DFT results

Calculations on the Se_O defect in ZnO (uncharged) with GGA-PBEsol yield a radial distance R of the 3 nearest Zn atoms from Se of 2.31 Å, a spring constant along the Se–Zn axis for each of the 3 nearest Zn atoms of 7.7 eV/Å², a 4th shortest Se–Zn interatomic distance of 2.34 Å and a Se–Zn stretching force constant for the 4th nearest Zn atom of 6.6 eV/Å².